Computed values

We ran HSE06 on Bi_Si at the C49-TiSi2(021)/Si(110) interface (1.19×10¹⁴ per cm²) (remark: the contact is strongly strained; an idealized interface; the same calculation in r2SCAN failed its lab check) and found that its ΔE vs. main interface site (Si site, Si interior) is 1.69 eV, its relative energy (Si site in the 3rd Si atomic layer vs. main interface site) is 1.14 eV, its energy on the substitutional site in the first atomic layer of Si relative to the main interface site is 0.00 eV and its substitutional impurity energy on the Si site in bulk C49-TiSi2, relative to the main interface site is 2.25 eV.
When the junction between Ba0.5Sr0.5ZrO3 and BiLuO3 (substrate: Ba0.5Sr0.5ZrO3(001)) is calculated with a dielectric-dependent hybrid + spin-orbit coupling (remark: this method failed a lab check: barrier for electrons), the CBO (BiLuO3 − Ba0.5Sr0.5ZrO3) is -0.819 eV.